compound	symmetry	case	method	remark	vF (Fermi-surface average) [×10⁵ m/s]
YMgPd	P-62m, hexagonal	r2SCAN lattice parameters and atomic positions	r2SCAN	-	3.82
NbPS	Immm, orthorhombic	r2SCAN-relaxed structure, a < b < c	HSE06	-	4.43
LaRh3Si2	P6/mmm, hexagonal	r2SCAN lattice parameters and atomic positions	r2SCAN+SOC	-	8.17
Na2HgPb	Cmcm, orthorhombic	r2SCAN-optimized geometry, lattice parameters a > b > c	LAK	-	4.80
Li2AgPb	F-43m, cubic	r2SCAN lattice parameters and atomic positions	PBEsol	-	10.3
C54 TiGe2	Fddd	r2SCAN structure, axes a < b < c	HSE06	-	8.84
Mg2Rh	I4/mmm	r2SCAN structure	PBEsol	-	7.79
BaGa4	I4/mmm, tetragonal	r2SCAN lattice parameters and atomic positions	HSE06	-	9.81
delta-AuSn	P63/mmc, hexagonal	r2SCAN lattice parameters and atomic positions	r2SCAN+SOC	-	11.9
Y2RhSi3	P63/mmc, hexagonal	r2SCAN lattice parameters and atomic positions	r2SCAN	-	5.07
CoSn-type RhPb	-	r2SCAN lattice parameters and atomic positions	LAK	-	8.52
Zr3Cu4Si4	Immm	r2SCAN structure, axes a < b < c	r2SCAN	-	4.44
MoSi2-type Ti2Pd	-	r2SCAN lattice parameters and atomic positions	HSE06	-	5.96
SrAu2In2	Pnma, orthorhombic	r2SCAN cell and atomic positions, with c > a > b	r2SCAN	-	6.23
SrPt5	P6/mmm	r2SCAN structure	r2SCAN+SOC	-	5.30
hexagonal ZrP	-	r2SCAN lattice parameters and atomic positions	LAK	-	5.38
antiperovskite La3InN	-	r2SCAN lattice parameters and atomic positions	r2SCAN	without dispersion, so weakly bound layers or chains may lie too far apart	4.81
AuBe	P213, cubic	r2SCAN lattice parameters and atomic positions	LAK	-	7.91
Nb3B4	Immm, orthorhombic	r2SCAN-relaxed structure, a < b < c	r2SCAN+SOC	-	7.22
ZrPdSb	Pnma, orthorhombic	r2SCAN cell and atomic positions, with c > a > b	HSE06	-	4.38
SrAg4Sb2	R-3m, rhombohedral	r2SCAN lattice parameters and atomic positions	r2SCAN+SOC	-	5.94
Lu5Ge3C	P63/mcm, hexagonal	r2SCAN lattice parameters and atomic positions	PBEsol	-	2.69
K4Au7Ge2	R-3m, rhombohedral	r2SCAN lattice parameters and atomic positions	r2SCAN	-	5.84
Sc2Ru12P7	P-6, hexagonal	r2SCAN lattice parameters and atomic positions	r2SCAN+SOC	-	2.23